First-principles data

transition state of the gas-phase insertion TiCpCl3 + SiF2 → Ti(SiClF2)CpCl2, reaction path with 2S+1 = 1 / ωB97X-D3(BJ) / magnitude of the imaginary vibrational frequency 118 cm^-1 / q$_{Hirshfeld}$ (first reactant fragment) 0.14 e
transition state of the gas-phase protolysis WH2Cp2 + CH3CH2OH → WH(CH3CH2O)Cp2 + H2, reaction path with 2S+1 = 1 / ωB97X-D3(BJ) / magnitude of the imaginary vibrational frequency 1368 cm^-1 / length of the additional W-H bond between the two reactants 2.41 Å / Mayer bond order of the additional W–H bond between the two reactants 0.12 / q$_{Hirshfeld}$ (first reactant fragment) 0.25 e
transition state of the gas-phase insertion Ni(tmeda)Cl2 + SiF2 → Ni(SiClF2)(tmeda)Cl, singlet path; tmeda: tetramethylethylenediamine / ωB97X-D3(BJ) (remark: spin-contaminated) / magnitude of the imaginary vibrational frequency 80 cm^-1 / q$_{Hirshfeld}$ (first reactant fragment) 0.21 e / magnitude of the fragment spin population of reactant 1 0.04
transition state for the gas-phase protolysis reaction SiH$_{2}$INH$_{2}$ + NH$_{3}$ → SiH$_{2}$(NH$_{2}$)$_{2}$ + HI, elementary reaction 2 of 2 in the spin-singlet route / ωB97X-D3(BJ) / magnitude of the imaginary vibrational frequency 203 cm^-1 / q$_{Hirshfeld}$ (first reactant fragment) -0.10 e
transition state of the gas-phase protolysis Si(CH3)3(N(CH3)2) + CH3C(O)OH → Si(CH3)2(N(CH3)2)(OC(CH3)(O)) + CH4, reaction path with 2S+1 = 1 / ωB97X-D3(BJ) / magnitude of the imaginary vibrational frequency 1149 cm^-1 / q$_{Hirshfeld}$ (first reactant fragment) 0.11 e
transition state of the gas-phase protolysis Ti(N(CH3)2)2Cl2 + N2H4 → Ti(N(CH3)2)2(NH2NH)Cl + HCl, elementary reaction 1 of 2 in the spin-singlet route / ωB97X-D3(BJ) / magnitude of the imaginary vibrational frequency 72 cm^-1 / length of the additional Cl-H bond between the two reactants 2.11 Å / Mayer bond order of the additional Cl–H bond between the two reactants 0.20 / q$_{Hirshfeld}$ (first reactant fragment) -0.35 e
transition state for the gas-phase protolysis reaction SiF$_{4}$ + CH$_{3}$C(O)OH → SiF$_{3}$OC(CH$_{3}$)(O) + HF, reaction path with 2S+1 = 1 / ωB97X-D3(BJ) / magnitude of the imaginary vibrational frequency 108 cm^-1 / q$_{Hirshfeld}$ (first reactant fragment) -0.16 e
transition state of the gas-phase oxidative addition Ir(Me-amd)(CO) + CH3CH2I → Ir(Me-amd)(C2H5)I(CO), singlet path; Me-amd: N,N'-dimethylacetamidinate / ωB97X-D3(BJ) / magnitude of the imaginary vibrational frequency 343 cm^-1 / q$_{Hirshfeld}$ (first reactant fragment) -0.15 e
the transition state of the gas-phase ligand exchange W(CH3)6 + AlH3 → WH(CH3)5 + AlH2(CH3), singlet path, step 1 of 2 / ωB97X-V / magnitude of the imaginary vibrational frequency 70 cm^-1 / q$_{Hirshfeld}$ (first reactant fragment) 0.11 e
the transition state of the gas-phase abstraction SnCl4 + SiCl3 → SnCl3 + SiCl4, doublet path / ωB97X-D3(BJ) / magnitude of the imaginary vibrational frequency 318 cm^-1 / q$_{Hirshfeld}$ (first reactant fragment) -0.04 e / spin density summed over the first reactant's atoms 0.38
the transition state of the gas-phase addition OsO4 + GeH4 → OsO2(GeH3O)(OH), singlet path / ωB97X-D3(BJ) / magnitude of the imaginary vibrational frequency 894 cm^-1 / length of the additional Os-Ge bond between the two reactants 3.62 Å / Mayer bond order of the additional Os–Ge bond between the two reactants 0.14 / q$_{Hirshfeld}$ (first reactant fragment) -0.09 e
the transition state of the gas-phase protolysis Cu(iPr-amd) + HN(CH3)2 → Cu(N(CH3)2) + HiPr-amd, singlet path; HiPr-amd: N,N'-diisopropylacetamidine, iPr-amd: N,N'-diisopropylacetamidinate / ωB97X-D3(BJ) / magnitude of the imaginary vibrational frequency 1254 cm^-1 / q$_{Hirshfeld}$ (first reactant fragment) 0.14 e